First-principles data

Q: What does r2SCAN+rVV10 give for a C16H20CoN14S2(111) slab (P-1) (S (out of HNS) termination above CH, HN (out of HNS) and CH2)?
A: The surface formation energy is 0.2 J/m^2.

Task: estimate the r2SCAN+U result for the (110) surface of CrTiTaO6 (P42nm) (ending in 3 O over Cr2Ti2Ta2O6).
Answer: surface formation energy 1.1 J/m^2